Computed values

With r²SCAN+rVV10, we obtain for ordered SnTe<sub>0.5</sub>Se<sub>1.5</sub> in Pm (temp. 600 K) a lattice thermal conductivity along the a axis within a single 100 nm grain of 0.33 W/(m K), a lattice thermal conductivity along the b axis within a single 100 nm grain of 2.3 W/(m K) and a lattice thermal conductivity κ<sub>L</sub> of an individual 100 nm crystallite along the c axis of 2.3 W/(m K).
Calculations on lead oxide (PbO<sub>2</sub>) in Pnma (temp. 600 K) with r2SCAN meta-GGA yield a lattice thermal conductivity along the a axis within a single 100 nm grain of 1.9 W/(m K), a lattice thermal conductivity along the b axis within a single 100 nm grain of 2.9 W/(m K) and a lattice thermal conductivity κ<sub>L</sub> of an individual 100 nm crystallite along the c axis of 2.5 W/(m K).